Zn2Rh2Sr3 (Pbcm, No. 57); r2SCAN; occupation n_4d per Rh atom: 9.0; EF-referenced center of mass of the occupied Rh 4d partial DOS: -1.75 eV; occupation n_3d per Zn atom: 10; EF-referenced center of mass of the occupied Zn 3d partial DOS: -7.13 eV
WBe3N4 (Pmn2_1, No. 31); r2SCAN + spin-orbit coupling; electronic band gap at the r2SCAN+SOC level: 3.31 eV
C2H10CrN2O4 (P2_12_12_1, No. 19); r2SCAN+U+rVV10; mean net atomic charge of N from Bader analysis: -1.18 e; mean net atomic charge of H from Bader analysis: 0.34 e; mean net atomic charge of Cr from Bader analysis: 2.18 e; mean net atomic charge of C from Bader analysis: 0.31 e; mean net atomic charge of O from Bader analysis: -0.95 e
AmAgFr2Br6 (Fm-3m, No. 225); r2SCAN+rVV10; calculated smallest valence-to-conduction band separation at the same k-point: 0.32 eV; calculated electronic band gap Eg with SOC included: 0.29 eV
RuRbCsF6 (P312, No. 149); r2SCAN; formation energy from the elements: -2.5 eV per atom
Ca2MgNiGa6 (P-3m1); r2SCAN; absorption cross section per unit volume of a small sphere in water from 400 to 700 nm: 14 μm²/μm³; absorption cross section per unit volume of a small sphere in water from 700 to 1350 nm: 5.2 μm²/μm³
Ba3Au4Bi2 (C2/m); r2SCAN+rVV10; mean interband ε″ (800–2500 nm): 12
ordered Sn3AsTe1.5Se0.5 (C2/m, No. 12); r2SCAN+rVV10; calculated electronic band gap Eg with SOC included: 0.00 eV
Be2YRbCl8 (R-3, No. 148); r2SCAN+rVV10; energy separation ΔE to the next valence band: 0.12 eV
Pd3Ba4Ge (Pmm2, No. 25); r2SCAN; Vzz at the Ge nucleus: -5.06 ×10²¹ V/m²; electric field gradient asymmetry η at the germanium nucleus: 0.56; Ge NQCC (absolute value): 24.0 MHz; Ge NQR frequency ν_NQR (highest line): 3.89 MHz
hexagonal FeTmO3 (P6_3cm, No. 185); r2SCAN+U; Vzz at the Fe nucleus: -10.7 ×10²¹ V/m²; electric field gradient asymmetry η at the iron nucleus: 0.19
C21H16OS (P-1, No. 2); r2SCAN+rVV10 shifted to the HSE06 gap; refractive index at 589 nm for light polarized at 32° to a: 1.62; principal refractive index at 589 nm (55° from b): 1.95; n at 589 nm along the indicatrix axis 23° from the crystallographic c axis: 2.31
Ni2Ag2SbO6 (C2/m, No. 12); r2SCAN+U; Vzz at the Ag nucleus: -17.6 ×10²¹ V/m²; electric field gradient asymmetry η at the silver nucleus: 0.08; Vzz at the Ni nucleus: 0.41 ×10²¹ V/m²; electric field gradient asymmetry η at the nickel nucleus: 0.41; Ni NQCC (absolute value): 1.60 MHz; Ni NQR frequency ν_NQR (highest line): 0.821 MHz
Zn8Nb3Hf (P3m1, No. 156); r2SCAN; Bader volume averaged over Hf sites: 15.4 Å3; Bader volume averaged over Nb sites: 17.1 Å3; Bader volume averaged over Zn sites: 14.3 Å3
Sn8InLa2 (P4/mmm, No. 123); r2SCAN; In–Sn nearest-neighbor distance: 3.24 Å; Sn–Sn nearest-neighbor distance: 3.29 Å; La–Sn nearest-neighbor distance: 3.31 Å
Fe4O3F5 (Imm2, No. 44); r2SCAN+U shifted to the HSE06 gap; refractive index na at 589 nm: 1.97; refractive index nb at 589 nm: 1.81; RI at 589 nm (along c): 2.29